## Tl₂VSCl₅ in I4mm, +1% biaxial strain in the (001) plane
HSE06 results
calculated lowest direct bandgap: 2.076 eV
strain energy: 0.187 meV per atom
avg. in-plane stress (+ = tension): 0.163 GPa

## RuCo2NiSi2 in P3m1
r²SCAN results
density of electronic states g(E) within roughly 0.2 eV on either side of the Fermi level: 0.657 states/eV per atom
spin polarization P close to the Fermi level: -28.89 %
highest spin moment of any atom: 0.969 Bohr magnetons

## C₃H₁₂AlN in R3m, at 3 GPa
optB88-vdW results
remark: doubtful
average electron effective mass: 1.86 m₀

## Ba₂Au₆SiGe in P4mm, at 8 GPa
PET-OMat-S (machine-learned potential) results
average volume per atom: 21.5 Å^3/atom